Simulation summary

## MoSb2O8 in P21
hybrid DFT (HSE06) results
calculated min. direct gap: 2.77 eV

## Ge2O3 in R-3
hybrid DFT (HSE06) results
calculated min. direct gap: 4.53 eV

## ScRhTe in F-43m
hybrid DFT (HSE06) results
calculated min. direct gap: 1.07 eV
calculated fundamental gap including spin–orbit effects: 0.98 eV

## Zr3Si21N32 in P-6
DFT (r2SCAN) results
calculated min. direct gap: 2.09 eV
calculated fundamental gap including spin–orbit effects: 1.93 eV

## Li3Ni2SbO6 in Fddd
r²SCAN+U results
calculated min. direct gap: 3.84 eV
calculated fundamental gap including spin–orbit effects: 3.76 eV

## Ca2MgMoO6 in P21/c
hybrid DFT (HSE06) results
calculated min. direct gap: 4.01 eV

## RbKSeO3 in P-3m1
hybrid DFT (HSE06) results
calculated min. direct gap: 5.94 eV

## In3GaGeTe4 in Pa-3
hybrid DFT (HSE06) results
calculated min. direct gap: 1.16 eV